Relaxed structures from a DFT study of an O vacancy near the interface of SiO2 on Si(111)

They can include metastable forms and reference structures, such as a clean host or a free molecule. Learned potentials proposed many of the starting structures, and made any amorphous part.

A periodic cell (H12O169Si364), relaxed in HSE06:
545
Lattice="11.5491 13.3358 0 -11.5491 13.3358 0 -0.2515 0.7446 30.4363" pbc="T T T"
Si -2.008 16.972 0.519
Si -1.997 3.639 0.566
Si -3.934 13.577 0.644
Si -0.098 0.296 0.698
Si 1.958 3.474 0.748
Si 0.021 6.921 0.73
Si 3.759 6.941 0.711
Si -1.957 10.284 0.685
Si 1.849 10.296 0.733
Si -5.944 10.353 0.695
Si 5.604 10.363 0.718
Si 7.594 13.554 0.677
Si -0.104 13.656 0.691
Si 0.029 20.257 0.737
Si 3.758 20.279 0.743
Si -1.96 23.61 0.686
Si 1.853 23.628 0.736
Si -3.929 6.869 0.842
Si 3.772 13.749 0.807
Si -7.766 13.751 0.78
Si 1.947 16.815 0.784
Si 5.675 16.948 0.845
Si -5.874 16.952 0.83
Si -3.937 20.206 0.829
Si -3.955 9.185 1.348
Si -0.083 2.52 1.447
Si 7.591 9.183 1.353
Si -9.69 12.537 1.445
Si 1.844 12.54 1.444
Si -3.895 15.827 1.398
Si 7.654 15.817 1.407
Si 1.896 5.742 1.474
Si -1.938 5.821 1.488
Si -7.793 9.166 1.524
Si -0.056 9.154 1.501
Si 3.752 9.161 1.512
Si -5.869 12.548 1.495
Si -2.003 12.502 1.466
Si 5.665 12.546 1.542
Si 9.544 12.492 1.472
Si -0.101 15.87 1.455
Si 1.896 19.081 1.503
Si -1.941 19.153 1.46
Si -0.054 22.49 1.503
Si -5.887 19.171 1.577
Si 5.668 19.169 1.587
Si -7.727 15.856 1.759
Si 3.82 15.857 1.778
Si -0.076 2.502 3.822
Si -1.964 5.812 3.842
Si 1.872 5.787 3.84
Si -3.932 9.169 3.751
Si -0.072 9.151 3.847
Si 7.617 9.167 3.754
Si -9.698 12.508 3.816
Si -2.001 12.497 3.824
Si 1.843 12.511 3.817
Si 9.548 12.491 3.828
Si -3.901 15.822 3.787
Si -0.085 15.845 3.829
Si 7.648 15.817 3.795
Si -1.966 19.146 3.823
Si -0.071 22.487 3.849
Si -7.774 9.16 3.868
Si 3.772 9.157 3.86
Si -5.856 12.511 3.851
Si 5.686 12.509 3.885
Si 1.872 19.125 3.862
Si -5.865 19.169 3.908
Si 5.687 19.168 3.917
Si -7.757 15.833 4.047
Si 3.792 15.834 4.063
Si -3.906 4.706 4.604
Si -0.057 4.705 4.645
Si 1.851 8.024 4.613
Si -5.833 8.069 4.633
Si -2.014 8.051 4.595
Si 5.712 8.069 4.63
Si -7.782 11.393 4.632
Si -3.926 11.376 4.596
Si -0.075 11.385 4.609
Si 3.756 11.388 4.636
Si 7.624 11.372 4.605
Si -1.995 14.716 4.618
Si 9.559 14.713 4.615
Si -3.907 18.046 4.595
Si -2.014 21.382 4.59
Si 1.853 21.364 4.621
Si -0.07 24.72 4.609
Si 3.778 4.732 4.722
Si -9.722 14.708 4.664
Si -5.802 14.713 4.671
Si 1.822 14.711 4.665
Si 5.747 14.714 4.687
Si -0.062 18.046 4.651
Si 3.781 18.069 4.734
Si -3.91 4.71 6.963
Si -0.064 4.706 6.993
Si 3.778 4.719 7.048
Si -2.007 8.044 6.966
Si 1.853 8.03 6.965
Si -5.836 8.058 6.988
Si 5.711 8.057 6.986
Si -7.779 11.381 6.992
Si -3.92 11.367 6.96
Si -0.08 11.377 6.966
Si 3.765 11.379 6.995
Si 7.631 11.364 6.967
Si -9.717 14.699 7.018
Si -5.822 14.701 7.015
Si -1.999 14.71 6.978
Si 1.829 14.701 7.019
Si 5.728 14.703 7.027
Si 9.553 14.707 6.976
Si -3.91 18.047 6.955
Si -0.066 18.045 6.999
Si -2.006 21.377 6.963
Si 1.854 21.369 6.973
Si -0.077 24.712 6.967
Si 3.781 18.055 7.058
Si -0.091 0.248 7.79
Si -1.995 3.596 7.754
Si 1.849 3.592 7.789
Si -3.922 6.93 7.771
Si -0.073 6.936 7.756
Si 3.783 6.947 7.775
Si -5.845 10.276 7.771
Si -1.997 10.264 7.762
Si 1.835 10.252 7.75
Si 5.702 10.275 7.772
Si -7.77 13.602 7.787
Si -3.907 13.578 7.772
Si -0.093 13.585 7.79
Si 3.777 13.602 7.786
Si 7.645 13.577 7.776
Si -5.824 16.935 7.758
Si -1.997 16.935 7.755
Si 1.849 16.929 7.791
Si 5.727 16.935 7.771
Si -3.923 20.265 7.767
Si -0.073 20.274 7.762
Si 3.785 20.285 7.781
Si -1.994 23.597 7.764
Si 1.839 23.591 7.753
Si -1.997 3.597 10.102
Si 1.849 3.589 10.134
Si -3.925 6.929 10.136
Si -0.063 6.932 10.114
Si 3.78 6.93 10.119
Si 1.828 10.24 10.103
Si -5.845 10.266 10.128
Si -1.995 10.262 10.128
Si 5.704 10.266 10.129
Si -3.918 13.572 10.122
Si -0.098 13.577 10.146
Si 7.633 13.572 10.126
Si 11.451 13.577 10.146
Si -5.819 16.928 10.101
Si -1.998 16.937 10.104
Si 1.853 16.927 10.137
Si 5.733 16.928 10.112
Si -3.925 20.262 10.132
Si -0.062 20.269 10.121
Si 3.783 20.266 10.125
Si -1.993 23.596 10.131
Si 1.828 23.576 10.107
Si -7.775 13.595 10.153
Si 3.775 13.597 10.15
Si -0.09 2.477 10.889
Si -1.984 5.824 10.883
Si 1.863 5.813 10.908
Si -0.088 9.137 10.943
Si -7.783 9.154 10.88
Si -3.915 9.159 10.914
Si 3.765 9.153 10.876
Si -9.714 12.453 10.891
Si -5.843 12.479 10.932
Si 1.839 12.454 10.885
Si 5.705 12.481 10.931
Si -7.748 15.845 10.885
Si -3.902 15.797 10.88
Si -0.088 15.815 10.885
Si 3.804 15.845 10.893
Si 7.649 15.795 10.889
Si -5.857 19.138 10.904
Si 5.695 19.139 10.912
Si -1.984 19.163 10.89
Si 1.865 19.15 10.913
Si -3.915 22.49 10.911
Si -2.02 12.471 10.961
Si 9.531 12.47 10.964
Si -0.088 22.473 10.952
Si -0.088 2.473 13.231
Si -1.967 5.824 13.229
Si 3.757 9.145 13.214
Si -9.729 12.429 13.238
Si 1.829 12.432 13.23
Si -3.89 15.787 13.225
Si -0.083 15.812 13.224
Si 7.662 15.785 13.236
Si -7.735 15.867 13.229
Si 3.821 15.865 13.239
Si -1.968 19.165 13.239
Si 3.758 22.481 13.218
Si 1.874 5.807 13.268
Si -0.103 9.123 13.32
Si -3.912 9.157 13.275
Si -5.849 12.474 13.296
Si -2.047 12.474 13.333
Si 5.699 12.478 13.294
Si 9.502 12.473 13.338
Si -5.866 19.121 13.262
Si 1.877 19.143 13.273
Si 5.688 19.122 13.269
Si -3.913 22.485 13.27
Si -0.105 22.458 13.332
Si -9.665 14.696 13.833
Si 1.887 14.697 13.834
Si -5.856 8.035 13.941
Si 5.69 8.032 13.938
Si -3.888 18.022 13.92
Si 7.666 18.02 13.928
Si -0.055 4.692 14.019
Si 1.863 8.024 14.048
Si -7.787 11.348 14.026
Si 3.767 11.346 14.027
Si -5.833 14.726 14.011
Si 5.721 14.725 14.033
Si -0.053 18.029 14.018
Si -2.038 8.003 14.132
Si -0.119 11.36 14.07
Si -1.978 14.712 14.104
Si 9.569 14.708 14.124
Si 1.864 21.361 14.055
Si -0.128 24.691 14.091
Si -3.962 11.344 14.18
Si 7.582 11.337 14.16
Si -7.783 18.053 14.175
Si 3.771 18.053 14.181
Si -2.042 21.344 14.154
Si -9.627 14.664 16.113
Si 1.927 14.666 16.114
Si -3.868 17.977 16.229
Si 7.694 17.979 16.239
Si -5.86 8.027 16.255
Si 5.681 8.022 16.252
Si -0.023 4.697 16.365
Si 1.873 8.021 16.401
Si -7.824 11.327 16.371
Si -0.178 11.347 16.429
Si 3.735 11.326 16.375
Si -5.838 14.724 16.351
Si 5.724 14.723 16.381
Si -0.022 18.03 16.363
Si 1.876 21.356 16.409
Si -2.074 7.934 16.528
Si -1.95 14.728 16.492
Si 9.597 14.72 16.52
Si -0.202 24.671 16.457
Si -4.011 11.315 16.597
Si 7.524 11.3 16.565
Si -7.785 18.054 16.617
Si 3.774 18.054 16.624
Si -2.085 21.274 16.561
Si -7.756 13.569 17.019
Si 3.796 13.569 17.027
Si 1.812 3.433 17.142
Si -4.1 6.775 17.145
Si 1.766 10.258 17.097
Si -11.48 13.601 17.059
Si 0.065 13.612 17.051
Si 1.819 16.771 17.143
Si -5.758 16.953 17.131
Si 5.806 16.961 17.149
Si 1.755 23.593 17.105
Si -1.932 3.662 17.234
Si -0.041 6.911 17.173
Si -3.94 13.623 17.158
Si 7.613 13.587 17.175
Si -1.942 17 17.211
Si -4.117 20.102 17.15
Si -0.042 20.243 17.169
Si 3.846 7.035 17.303
Si -5.999 10.139 17.269
Si 5.551 10.126 17.277
Si -2.067 10.154 17.306
Si 3.856 20.371 17.302
Si -2.113 23.496 17.355
H -7.805 13.615 18.498
H 3.73 13.609 18.506
O -10.978 13.771 18.629
O 0.537 13.789 18.63
O 1.523 2.98 18.72
O -4.637 6.453 18.695
O 1.683 10.284 18.729
O 1.54 16.315 18.721
O -5.42 17.173 18.739
O -4.684 19.771 18.689
O 1.652 23.621 18.738
O 7.436 13.684 18.806
O -4.117 13.835 18.782
O -1.839 17.241 18.847
O 6.162 17.194 18.752
O -1.809 3.9 18.87
O 4.128 7.428 18.904
O -6.304 9.832 18.882
O 5.281 9.807 18.895
O 4.152 20.76 18.902
O -2.012 9.956 18.954
O -2.183 23.357 19.008
Si 0.196 6.806 19.503
Si -10.342 14.951 19.536
Si 1.194 14.958 19.537
Si 0.155 20.136 19.498
Si -5.023 18.472 19.628
Si 6.576 18.493 19.637
H 1.246 5.827 19.862
Si -6.997 8.705 19.85
Si 4.572 8.688 19.866
H 1.18 19.146 19.898
O -1.32 19.602 20.019
O -1.255 6.247 20.058
O 0.642 8.267 20.106
O -3.567 11.672 20.125
O 0.6 21.597 20.101
Si -2.01 4.807 20.209
Si 1.653 9.545 20.155
Si -3.517 13.279 20.157
Si 8.022 13.258 20.231
Si -2.055 18.152 20.178
Si 1.624 22.864 20.155
O 9.566 13.696 20.33
O -2.007 13.793 20.339
O -8.997 14.429 20.26
O 2.521 14.4 20.268
O -3.602 4.911 20.447
Si -2.637 10.379 20.383
O 7.876 11.659 20.428
O -3.646 18.23 20.432
O 3.182 9.181 20.536
O 3.151 22.489 20.518
Si -2.716 23.688 20.501
O -6.286 18.642 20.643
O 0.125 1.87 20.701
O 0.123 15.245 20.703
O 5.324 18.68 20.659
O 5.569 8.398 21.132
O -5.998 8.48 21.129
O -3.543 9.233 21.061
O 1.141 10.634 21.223
O -3.516 22.469 21.2
O 1.138 23.938 21.247
O -1.47 10.71 21.426
O -4.346 13.83 21.39
O 7.258 14.062 21.376
Si -0.906 14.231 21.425
Si 10.653 14.179 21.416
O -1.421 4.123 21.528
O 4.742 14.629 21.547
O -1.444 17.48 21.489
O -1.468 23.997 21.452
O -6.779 14.732 21.551
Si -8.376 14.801 21.694
Si 3.152 14.76 21.7
O -0.139 12.901 21.914
O -0.125 26.199 21.933
Si -0.094 11.29 22.009
Si -0.099 24.589 22.03
Si -4.817 9.129 22.053
O -8.841 16.294 22.125
O 2.721 16.264 22.131
Si 6.768 8.829 22.186
Si -6.406 18.79 22.252
Si 5.21 18.774 22.27
Si 6.016 14.112 22.374
Si -5.512 14.214 22.392
O 1.363 6.834 22.596
O -5.215 10.583 22.641
O -1.522 15.115 22.642
O 10.012 15.063 22.62
O -4.944 19.35 22.623
O 1.443 20.188 22.585
O -4.9 6.022 22.677
O 3.909 6.401 22.742
O -8.893 13.774 22.842
Si -1.132 16.689 22.843
O 3.978 19.714 22.773
Si -1.124 3.288 22.862
O 2.628 13.755 22.864
H 0.6 7.271 22.974
O 6.396 10.168 23.007
O 5.723 12.653 22.959
O 5.165 17.335 23.011
H 0.675 20.621 22.957
O -6.477 17.401 23.072
O 0.415 3.364 23.242
O 0.413 16.801 23.193
O -5.951 12.955 23.27
O -4.416 8.339 23.429
O -4.946 15.335 23.39
Si 1.978 3.372 23.516
O 0.037 10.862 23.546
Si 1.968 16.723 23.496
Si 2.526 6.336 23.607
O 6.369 15.097 23.591
Si 2.58 19.666 23.613
O 0.019 24.162 23.568
Si -4.512 20.339 23.817
Si 6.085 11.437 23.93
Si -5.493 11.556 23.892
Si -4.516 6.832 24
O -1.86 3.934 24.13
O 2.394 4.805 24.067
Si -5.56 16.61 24.138
O -1.872 17.376 24.087
O 2.441 18.132 24.054
Si 5.928 16.523 24.177
Si -9.263 14.037 24.403
Si 2.237 14.051 24.414
O -3.131 19.722 24.491
O -3.142 6.232 24.629
O 2.287 15.639 24.647
O -10.777 13.589 24.677
O 0.729 13.586 24.677
O -9.183 15.626 24.651
O -6.717 11.049 24.807
O 7.223 17.255 24.775
O -4.343 17.448 24.75
O 4.817 11.134 24.866
O -4.213 11.768 24.875
O 7.335 11.803 24.9
H -1.72 13.135 24.923
H 9.879 13.095 24.9
O 2.368 7.148 25.009
Si 0.721 10.609 24.972
O 2.296 10.931 25.005
Si -2.926 18.165 24.992
O -5.694 20.153 24.96
O 2.388 20.462 25.022
Si 0.736 23.909 24.977
O 2.313 24.208 24.955
Si -2.93 4.667 25.057
O 5.808 19.919 25.05
O 0.599 9.041 25.281
O -8.223 13.244 25.347
O 0.602 22.345 25.301
O 3.298 13.306 25.374
O -6.504 16.18 25.374
O 4.919 16.312 25.414
Si -7.991 11.661 25.585
Si 3.537 11.729 25.632
Si -0.413 26.395 25.643
Si -0.457 13.076 25.654
O -0.027 11.553 26.048
Si 1.475 7.955 26.089
Si 1.484 21.257 26.1
O 0.029 24.88 26.057
Si -4.03 12.01 26.469
Si 7.545 12.013 26.492
Si -5.787 19.718 26.528
O -2.495 4.59 26.613
O -2.477 18.048 26.553
Si 5.756 19.634 26.646
O -4.101 13.577 26.845
O 8.945 11.325 26.926
O -2.623 11.359 26.937
O 7.535 13.575 26.877
Si -6.451 16.671 26.911
O -5.787 18.148 26.904
O 0.345 7.161 26.959
O -0.554 13.988 26.97
O 11 13.972 26.956
Si 5.093 16.661 26.977
O 0.349 20.467 26.971
O -4.515 7.119 27.144
O 5.864 18.085 27.079
O -4.469 20.404 27.12
O 4.404 6.915 27.184
O 2.465 8.62 27.185
O -7.788 11.451 27.179
O 3.759 11.531 27.224
O 2.477 21.916 27.196
O -5.192 11.259 27.269
O 6.366 11.297 27.299
O 4.378 20.148 27.274
O -7.896 16.719 27.607
O 5.928 15.499 27.706
O -3.029 15.769 27.716
O -0.608 16.542 27.733
O 3.666 16.751 27.695
O -0.61 3.157 27.802
O -0.922 9.405 27.782
O -5.593 15.6 27.752
Si -2.126 17.09 27.822
O -0.91 22.719 27.791
Si -2.122 3.707 27.918
Si -4.241 14.754 27.943
O -9.956 15.154 27.913
O 1.585 15.185 27.917
O 8.5 15.74 27.924
Si -0.002 1.676 28.044
Si 3.769 8.13 28.008
O -6.666 9.239 28.05
Si -6.537 10.843 28.012
Si 5.011 10.901 28.04
Si 7.291 14.706 28
Si -0.014 15.061 28.03
Si 3.766 21.42 28.035
O -2.084 7.083 28.061
Si -0.647 7.819 28.065
O 4.865 9.301 28.065
Si -2.23 10.313 28.105
O -2.067 20.402 28.114
Si -0.629 21.136 28.084
Si -2.223 23.622 28.102
Si -3.571 7.67 28.294
O -3.466 9.279 28.287
Si -3.567 20.982 28.287
O -3.464 22.592 28.257
Si -8.84 16.013 28.699
Si 2.692 16.021 28.739
O -2.291 4.467 29.343
O -2.331 17.762 29.292
O -4.207 14.153 29.438
O -0.414 1.095 29.492
O -0.013 7.647 29.532
O 3.407 7.667 29.502
O -2.043 11.128 29.481
O -6.481 11.368 29.527
O 7.243 14.073 29.48
O -0.441 14.514 29.488
O 0.026 20.976 29.543
O 3.388 21.015 29.538
O -2.054 24.439 29.479
O 1.997 3.841 29.592
O 5.077 11.415 29.556
O -8.027 14.947 29.62
O 3.497 14.939 29.647
O 1.967 17.177 29.628
O -4.251 7.237 29.676
H 1.604 10.999 29.678
O -4.279 20.577 29.662
H 1.613 24.33 29.681
H -6.285 17.712 29.786
H 5.262 17.706 29.802
